AMSET, without screening, in r²SCAN with spin-orbit coupling gives BaSbTe3 [#19] (temperature: 900, carriers: holes, doping: 19) a μ_h (AMSET, 900 K) of 3 cm²/Vs, a Seebeck coefficient calculated with AMSET at 900 K and a hole concentration of 10¹⁹ cm⁻³ of 431 μV/K and an AMSET power factor S²σ at optimal hole doping at 900 K of 3.6 μW/(cm K²).
DFT (r2SCAN) gives AlZr6N8 [#156] an energy width ΔE of the transparent range above the lowest plasmon resonance of 0.00 eV, a hyperbolic bandwidth of 0.66 eV, a C*_ab of 28, a L* of 59, a color coordinate a* of 21 and a b* (yellowness/blueness) of 19.